* AsBr9Cs3Sb in P3m1, in the unit cell of Cs3SbAsI9: TPSS conduction-band effective mass 0.79 m₀
* hafnium titanate (HfTiO4) in Pc: GGA-PBE (remark: doubtful) conduction-band effective mass 2.94 m₀
* Ga3AlO6 in R3: PW91 conduction-band effective mass 0.26 m₀
* O2SnSr in P21/m: GGA-PBE conduction-band effective mass 0.97 m₀
* AlIn2O6Y in R3: SCAN conduction-band effective mass 0.32 m₀
* KH2PO3S in Cm, +3% biaxial strain in the (100) plane, other dimensions held: rSCAN conduction-band effective mass 0.46 m₀
* MgCu2SnS4 in I-4, +1.5% uniaxial strain along [001]: GLLB-SC conduction-band effective mass 0.19 m₀
* lithium strontium orthosilicate (Li2SrSiO4) in P3121, +3.38% shear, axes [11-20] and [1-100]: GGA-PBEsol conduction-band effective mass 0.60 m₀
* GeSc4Te7 in P-3m1: DFT-LDA (remark: doubtful: the gap is so narrow that the bands may be inverted) conduction-band effective mass 0.52 m₀
* Sr2HfZrO6 in P4/mmm: GGA-PBE conduction-band effective mass 0.51 m₀
* Ga2In2SSe3, two-dimensional (2D) nanosheet: GLLB-SC conduction-band effective mass 0.25 m₀
* LiNbO3 in C2/m: GGA-PBE (remark: doubtful) conduction-band effective mass 1.46 m₀